PBEsol run on Pt (Fm-3m), free-standing 1.72 nm diameter [110] nanowire, 43 atoms per repeat (remark: this method missed its lab check on elements' work functions) finished: WF = 5.64 eV
r²SCAN molecular dynamics run on pristine W(100), one impact of a neutral 8 eV He atom, incident along the normal, on a line that passes 0.19 Å from W 1.5 Å below the top and 0.21 Å from W 4.7 Å below the top, slab at 0 K, depths below the host's highest atom, negative above it (remark: one trajectory, not a mean) finished: projectile nearest-neighbour distance after 0.7 fs = 3.52 angstrom, projectile nearest-neighbour distance after 4 fs = 3.02 angstrom, projectile nearest-neighbour distance after 7.4 fs = 2.60 angstrom, projectile nearest-neighbour distance after 11.1 fs = 2.28 angstrom, projectile nearest-neighbour distance after 15.3 fs = 1.76 angstrom, projectile nearest-neighbour distance after 20.1 fs = 1.34 angstrom